According to DFT-PBEsol, YZr2N3 (space group No. 164) (remark: without LO-TO splitting) has an ω_max(Γ) of 498 cm⁻¹.

In the lab, Si (diamond, Fd-3m) at ambient pressure shows a highest zone-centre phonon of 520.2 cm⁻¹ (single crystal, 298 K, Raman scattering). According to DFT-PBEsol, silicon (space group No. 11) (at 8 GPa) (remark: without LO-TO splitting) has an ω_max(Γ) of 586 cm⁻¹.